First-principles data

a regular near-interface Si–Si bond in SiO<sub>2</sub>/Si(001) model 3 (Δz = 1.6 Å into Si from interface 1, bonded to 1 O, 3 Si) was studied in TASK (remark: one site in one model; one charge is only metastable; the same calculation in HSE06 missed its lab check), where its transition level above valence band of Si (+2/+1) equals -0.56 eV, its transition level above valence band of Si (+2/0) equals -1.08 eV and its transition level above valence band of Si (+1/0) equals -1.60 eV.